First-principles data

Within HSE06 hybrid DFT, Rb2SiSb2 in Ibam is found to have an a-axis length of 7.673 Å, a b of 14.68 Å, a unit-cell parameter c of 7.033 Å, a density of 3.711 g cm⁻³, a mean nearest-neighbour (NN) spacing of 3.046 Å and a minimum first-shell distance around Si of 2.604 Å.